Calculated properties

TaS2, sheet, +2% biaxial strain in its plane by PBE -> mean nearest-neighbour (NN) spacing 2.500 Å, distance between the outermost atomic planes 3.085 Å, d_min(Ta–first shell) 2.500 Å, maximum first-shell bond length around tantalum 2.500 Å
Sn₂CdMgO₆ (R3, #146), +3.6% shear deformation between [11-20] and [0001] by PBE -> mean nearest-neighbour (NN) spacing 2.089 Å, d_min(Sn–first shell) 2.063 Å, maximum first-shell bond length around tin 2.164 Å
orthorhombic perovskite barium metatitanate, +2% biaxial strain parallel to (100), zero out-of-plane strain by PBEsol -> mean nearest-neighbour (NN) spacing 2.062 Å, d_min(O–first shell) 1.846 Å, maximum first-shell bond length around oxygen 1.994 Å
ordered InP₀.₅Sb₀.₅ (P3m1, #156), fixed In₂PAs cell by PBE -> mean nearest-neighbour (NN) spacing 2.569 Å, average distance from the Sb site to its 4 nearest neighbors 2.720 Å
ordered Si₀.₅Ge₂.₅N₄ (Pm, #6), +1.5% biaxial strain parallel to (010), zero out-of-plane strain by r2SCAN -> mean nearest-neighbour (NN) spacing 1.820 Å, d_min(Si–first shell) 1.755 Å, maximum first-shell bond length around silicon 1.791 Å
zinc-blende gallium mononitride (F-43m, #216), uniaxially strained by +3% along [111], zero transverse strain by PBE -> mean nearest-neighbour (NN) spacing 1.982 Å, d_min(Ga–first shell) 1.982 Å, maximum first-shell bond length around gallium 2.012 Å
CdZnSe2 (P63mc), on the lattice of HgZnSe2 by PBEsol -> mean nearest-neighbour (NN) spacing 2.505 Å, average distance from the Cd site to its 4 nearest neighbors 2.616 Å
CdPbS2 (Pmmn), on the lattice of MgPbS2 by PBEsol -> mean nearest-neighbour (NN) spacing 2.689 Å, average distance from the Cd site to its 6 nearest neighbors 2.709 Å
ordered Mg₀.₅Zn₀.₅O (Pmn2₁, #31), +1.6% biaxial strain parallel to (001), zero out-of-plane strain by PBE -> mean nearest-neighbour (NN) spacing 2.014 Å, d_min(Mg–first shell) 2.010 Å, maximum first-shell bond length around magnesium 2.014 Å
ordered Hf₀.₂₅Ti₀.₇₅O₂ (C2/m, #12), +1.5% shear deformation between [100] and [010] by PBEsol -> mean nearest-neighbour (NN) spacing 1.956 Å, d_min(Ti–first shell) 1.932 Å, maximum first-shell bond length around titanium 2.013 Å
NiFe₃B₂ (Fmm2, #42), +3.6% shear deformation between [100] and [010] by PBEsol -> mean nearest-neighbour (NN) spacing 2.105 Å, d_min(B–first shell) 2.083 Å, maximum first-shell bond length around boron 2.160 Å
Ge2As2S2Te3 (Cm), on the lattice of Ge2Sb2S2Te3 by r2SCAN -> mean nearest-neighbour (NN) spacing 2.459 Å, average distance from the As site to its 6 nearest neighbors 2.970 Å